Simulation summary

Formula & Symmetry & Method & D_calc [g/cm3] & Decomposition energy (negative if stable) [meV per atom] & E_coh [eV atom⁻¹] & Total DOS at the Fermi energy [per eV per atom] \\
\hline
AgSn4 & Ccce & r2SCAN & 7.54 & 150 & 3.03 & 0.45 \\
Mg3TcN4 & P2/c, no. 13 & r2SCAN & 4.68 & 68 & 4.48 & 0.18 \\